Task: estimate the r²SCAN result for the (10-12) face of α-quartz-type BAsO4 (remark: with the H2O split).
Answer: adsorption energy of H2O on a metal or metalloid ion -2.68 eV

Q: What does r2SCAN+rVV10 give for Cs2SiTe3 (P4_2/m, tetragonal)?
A: The density is 4.02 g/cm³, the energy above competing phases is 35 meV/atom and the cohesive energy is 3.12 eV/atom.

Task: estimate the G0W0 with spin-orbit coupling result for GaAl2Sb3 (Cc, monoclinic).
Answer: calculated band gap 1.55 eV

Q: What does r²SCAN give for LaCuGe3 (P2/m, monoclinic)?
A: The energy of the cheapest swap of two unlike atoms is 1.11 eV.

Q: What does HSE give for InAl4P5 (Cmc2_1, orthorhombic)?
A: The calculated least direct gap is 2.86 eV.

Q: What does r²SCAN give for the (310) surface of SiO2 (Im-3m) (remark: may be polar)?
A: The surface energy is 1.11 J/m2.
Experimentally, SiO2 (amorphous) has a mean surface energy of 0.259 J/m² (296 K, surface in air, HF solution calorimetry).

Task: estimate the r²SCAN result for Sr4Te3 (R-3m).
Answer: shear modulus 14 GPa and Young's modulus 35 GPa

Q: What does r²SCAN give for NbRe2Al (Fm-3m, cubic)?
A: The formation energy is -0.23 eV/atom.